Simulation summary

Calculations on TiPdNiSn (space group F-43m, #216) with DFT (PBEsol) yield a softest optical mode frequency at q = 0 (negative if unstable) of 87.91 1/cm.